With r2SCAN, we obtain for SrPd2Bi2 [P4/nmm] (r2SCAN structure) (remark: without dispersion, so weakly bound layers or chains may lie too far apart) a mean Fermi velocity of 6.11 ×10⁵ m/s. Calculations on tetragonal Y2Pd2In [P4/mbm] (r2SCAN structure) with PBEsol yield a mean Fermi velocity of 4.84 ×10⁵ m/s. With r2SCAN with spin–orbit coupling, we obtain for L12 LaTl3 [Pm-3m] (r2SCAN structure) a mean Fermi velocity of 6.56 ×10⁵ m/s. Calculations on tetragonal Y2CdGe2 [P4/mbm] (r2SCAN structure) with LAK yield a mean Fermi velocity of 5.47 ×10⁵ m/s.